The (11-20) surface of YGaN2 (space group P3m1) (7.0 Å film) was studied in TM, where its specific surface energy equals 0.9 J/m2.
tetragonal Al5CoIr4 (space group P4/mmm) was studied in GGA-PBEsol, where its bulk modulus K equals 235 GPa.